Fe5B2 (space group Cmmm) was studied in PBEsol+Gutzwiller, where its Gutzwiller mass enhancement m*/m equals 1.30, its γ per f.u. (Gutzwiller) equals 69.6 mJ/(mol K²) and its Gutzwiller rms local moment √⟨m_z²⟩ at the most magnetic site equals 1.83 μ_B.